- ordered Ga₀.₅Al₀.₅N (P4/mmm): PBEsol+D3(BJ) theoretical band gap 1.18 eV
- Ga₂S₂BrI (Pmm2): HSE06+D3(BJ) (remark: doubtful) hole mass (harmonic mean over directions) 0.432 m_e
- Ce₂O₂Te (P3̄m1): DFT-PBEsol (remark: without LO-TO splitting) highest zone-center phonon 352 cm-1
- BeZn₅Se₆ (P3m1): DFT (LDA) theoretical band gap 1.33 eV